v2-sregTM gives a free-standing 2D crystal of MoReS3Se (space group P2/m, No. 10) (4 layers) a density of electronic states g(E) within roughly 0.2 eV on either side of the Fermi level of 0.509 states/eV per atom.
DFT (PBEsol) gives the Ti3TaRu4(1 1 0) surface (space group P4/mmm, No. 123) (8.7 Å film) a density of electronic states g(E) within roughly 0.2 eV on either side of the Fermi level of 0.716 states/eV per atom.
r2SCAN meta-GGA predicts that a (10-10)-oriented film of YRhZn (about 12 Å thick (on the ordered crystal's own axes), with Co for the outermost Rh) has a density of electronic states g(E) within roughly 0.2 eV on either side of the Fermi level of 0.444 states/eV per atom.
r2SCAN meta-GGA predicts that In substituting for Co in PtCoO2 (space group R-3m) (1 in 7) has a density of electronic states g(E) within roughly 0.4 eV on either side of the Fermi level of 0.158 states/eV per atom.
MS-PBEl gives the (11-20) surface of InGeTe2 (space group R-3m) (8.5 Å film) (remark: doubtful: it includes the strain energy of another functional's geometry) a surface energy per unit area of 0.2 J m-2.
DFT (PBEsol) gives the Ru4GeSi3(1 1 0) surface (space group P4/mmm, No. 123) (4.1 Å film) a work function of 4.9 eV.
optB86b-vdW gives CoPd2Al3 (space group P4/mmm, No. 123) a density of electronic states g(E) within roughly 0.4 eV on either side of the Fermi level of 0.424 states/eV per atom, an electron spin polarization in an energy window around EF of 4.67 % and a maximum atom-resolved spin moment of 0.471 μB.
r2SCAN meta-GGA gives a (0001) film of Ta2WCo9 (about 12 Å thick ({111} on the underlying cubic axes), with Ir for the outermost Co) a work function of 5.2 eV.